Simulation summary

Crystal; Symmetry; Method; Result
orthorhombic intermetallic Sc2Ni2Sn3; Cmcm; r2SCAN; "electrons per atom (filled shells, Sc 3d) 1.9; band centre from the Fermi level (filled shells, Sc 3d) -1.78 eV; electrons per atom (filled shells, Ni 3d) 8.9; band centre from the Fermi level (filled shells, Ni 3d) -1.79 eV; electrons per atom (filled shells, Sn 5s) 1.4; band centre from the Fermi level (filled shells, Sn 5s) -7.76 eV"
rhombohedral MgPt3(SO4)6; R3; r2SCAN; "shear modulus 30.8 GPa; Young's modulus 76.9 GPa; Poisson ratio 0.25; density 4.49 g/cm³; hydrostatic bulk modulus 50.6 GPa; universal anisotropy index 0.38"
monoclinic Na2Lu(CO3)(PO4); P2_1/m; r2SCAN shifted to the HSE06 gap; "refractive index at 589 nm (along b) 1.54; refractive index at 589 nm (at 8° from a) 1.59; refractive index at 589 nm (nearly perpendicular to the ab plane) 1.62"
monoclinic calcium tungsten oxide CaW2O6; C2/m; HSE06; calculated band gap 1.78 eV
CuRuO(AsO4); P-1; r2SCAN; "electrons per atom (filled shells, Cu 3d) 9.4; band centre from the valence band top (filled shells, Cu 3d) -2.18 eV; electrons per atom (filled shells, Ru 4d) 6.2; band centre from the valence band top (filled shells, Ru 4d) -2.78 eV; electrons per atom (filled shells, As 4s) 0.6; band centre from the valence band top (filled shells, As 4s) -11.16 eV"
trigonal Sr3Ga2SbO9; P-3m1; r2SCAN; "field gradient Vzz (Ga) -0.04 ×10²¹ V/m²; field gradient Vzz (Sb) -0.30 ×10²¹ V/m²; field gradient's asymmetry (Sb) 0.00; quadrupole coupling size (Sb) 3.95 MHz; highest NQR line (Sb) 1.18 MHz"
SrMgIn2I6; R3; r2SCAN+rVV10; "quadrupole coupling size (Mg) 0.337 MHz; highest NQR line (Mg) 0.101 MHz"
In2TeSe; I41/amd; r2SCAN+rVV10; "colour CIELAB (L*) 63; colour CIELAB (a*) -6; colour CIELAB (b*) -22; colour CIELAB (C*) 23"
tetragonal tantalum iron boride Ta2FeB2; P4/mbm; r2SCAN; states at the Fermi level 0.33 per eV per atom
tetragonal intermetallic Sc4Pd5Pt4; I4/m; r2SCAN; "plasma frequency 3.30 eV; rms Fermi velocity 4.06 ×10⁵ m/s; resistivity times mean free path 20.2 ×10⁻¹⁶ Ω m²; lowest plasma frequency 3.26 eV; highest plasma frequency 3.39 eV; resistivity times mean free path along best axis 18.2 ×10⁻¹⁶ Ω m²"
monoclinic potassium gallium uranium chloride KGa2UCl8; P2/m; r2SCAN+rVV10; "effective density of valence states at 300 K 2.8e+20 per cm³; distance to the next valence band of its spin 0.00 eV"
Ba2Pt6GaAl; R-3m; r2SCAN; "nearest neighbours (Pt–Ga) 2.48 Å; nearest neighbours (Pt–Al) 2.54 Å; nearest neighbours (Ba–Pt) 3.22 Å"
triclinic C12H14ClN5O2S; P-1; r2SCAN+rVV10; formation energy -0.12 eV/atom
NiNTe; P21/c; r2SCAN+rVV10; "electrons per atom (filled shells, Ni 3d) 8.9; band centre from the Fermi level (filled shells, Ni 3d) -2.05 eV; electrons per atom (filled shells, N 2p) 3.1; band centre from the Fermi level (filled shells, N 2p) -7.47 eV; electrons per atom (filled shells, Te 5s) 1.8; band centre from the Fermi level (filled shells, Te 5s) -11.95 eV"
Sc5MgSb6; C2/m; r2SCAN+rVV10; "states at the Fermi level per eV per atom of its element (Sc 3d) 0.16; states at the Fermi level per eV per atom of its element (Sb 5s) 0.004; states at the Fermi level per eV per atom of its element (Sb 5p) 0.26"
Hf2MoB2; P4/mbm; r2SCAN; "electrons per atom (filled shells, Hf 5d) 2.9; band centre from the Fermi level (filled shells, Hf 5d) -2.27 eV; electrons per atom (filled shells, Mo 4d) 5.2; band centre from the Fermi level (filled shells, Mo 4d) -1.65 eV; electrons per atom (filled shells, B 2p) 2.6; band centre from the Fermi level (filled shells, B 2p) -2.72 eV"
triclinic RaGa2SiS6; P1; r2SCAN; "field gradient Vzz (Ra) 3.62 ×10²¹ V/m²; field gradient's asymmetry (Ra) 0.84; field gradient Vzz (Si) 0.66 ×10²¹ V/m²; field gradient's asymmetry (Si) 0.02"
NiRh2Cu; I-4m2; r2SCAN; "nearest neighbours (Ni–Rh) 2.58 Å; nearest neighbours (Rh–Cu) 2.58 Å"
Y5Co2Pt; I4/mcm; r2SCAN; calculated band gap with spin-orbit coupling 0.00 eV
hexagonal barium manganese scandium oxide Ba3Mn2ScO9; P6_3/mmc; r2SCAN+U; volume 13.3 Å³/atom
cubic intermetallic HfFe4In; F-43m; r2SCAN; "log moment slope with log volume 1.09; hydrostatic bulk modulus 131 GPa"
monoclinic calcium cerium thorium phosphide Ca3Ce2ThP6; C2/m; r2SCAN+rVV10; "electron density of states mass 17 m_e; effective density of conduction states at 300 K 1.8e+21 per cm³; distance to the next conduction band 0.00 eV; hole mass 1.2 m_e; hole density of states mass 1.8 m_e; effective density of valence states at 300 K 6.3e+19 per cm³"
tetragonal copper gallium chromium selenide Cu3Ga2Cr12Se24; I-4m2; HSE06; calculated band gap 0.00 eV
RbU(SO4)2; P63/mmc; r2SCAN+U; "other spins edge below the valence band top 3.36 eV; other spins edge above the conduction band bottom 0.49 eV"
monoclinic copper tantalum oxide Cu2Ta4O11; C2/c; r2SCAN; cohesive energy with spin-orbit coupling 6.66 eV/atom
orthorhombic intermetallic Sc2PtZn3; Fmmm; r2SCAN; density 7.88 g/cm³
monoclinic RbUGeO5; C2/c; r2SCAN+U; "nearest neighbours (Ge–O) 1.77 Å; nearest neighbours (U–O) 2.09 Å; nearest neighbours (Rb–O) 2.70 Å"
cubic intermetallic Ni4AuIn; F-43m; r2SCAN; "electrons per atom (filled shells, Ni 3d) 8.9; band centre from the Fermi level (filled shells, Ni 3d) -1.77 eV; electrons per atom (filled shells, Au 5d) 9.6; band centre from the Fermi level (filled shells, Au 5d) -5.05 eV; electrons per atom (filled shells, In 5s) 1.2; band centre from the Fermi level (filled shells, In 5s) -7.13 eV"
CuMnIn4S8; R3m; r2SCAN; "states at the Fermi level per eV per atom of its element (Cu 3d) 0.46; states at the Fermi level per eV per atom of its element (Mn 3d) 0.61; states at the Fermi level per eV per atom of its element (In 5s) 0.005; states at the Fermi level per eV per atom of its element (In 5p) 0.011; states at the Fermi level per eV per atom of its element (S 3p) 0.24"
monoclinic Y6CuSe3S2; C2/m; r2SCAN; "unscreened plasma energy of free electrons 2.46 eV; least unscreened plasma energy over polarisations 2.36 eV; lowest plasmon 16.78 eV; plasmonic quality −ε1/ε2 at 633 nm 0.31; sunlight absorbed by an opaque piece 53 %; daylight through a 10 nm film 57 %"
cubic intermetallic TiIrAl3; Pm-3m; r2SCAN; "electrons per atom (filled shells, Ti 3d) 3.0; band centre from the Fermi level (filled shells, Ti 3d) -1.84 eV; electrons per atom (filled shells, Ir 5d) 8.2; band centre from the Fermi level (filled shells, Ir 5d) -3.69 eV; electrons per atom (filled shells, Al 3p) 2.2; band centre from the Fermi level (filled shells, Al 3p) -4.09 eV"
monoclinic cesium calcium iron iodide Cs2CaFeI6; C2/m; r2SCAN+U+rVV10 shifted to the HSE06 gap; "refractive index at long wavelengths 1.94; electronic permittivity 3.76; refractive index at 589 nm 2.00; birefringence at long wavelengths 0.015; birefringence at 589 nm 0.020; Abbe number 20"